Computed values

At the PBEsol level, the scandium aluminum nitride ScAl2N3 in I-4m2, tetragonal (remark: without LO-TO splitting) shows a highest Γ-point phonon frequency of 744 cm-1.